DFT results

Formula; Space group; Theory; Result
La2Co2PdP4 (lanthanum cobalt palladium phosphide); No. 115; DFT (r2SCAN); product of resistivity and electron mean free path along the least favourable axis 105 ×10⁻¹⁶ Ω m²
intermetallic LaPd10Cu2; No. 69; DFT (r2SCAN); product of resistivity and electron mean free path along the least favourable axis 19.1 ×10⁻¹⁶ Ω m²
BaAu2; I41/amd; DFT (r2SCAN); product of resistivity and electron mean free path along the least favourable axis 42.6 ×10⁻¹⁶ Ω m²
Ta2Ni3Zn; P63/mmc; DFT (r2SCAN); "product of resistivity and electron mean free path along the least favourable axis 16.8 ×10⁻¹⁶ Ω m²; spin polarization of the current -7 %"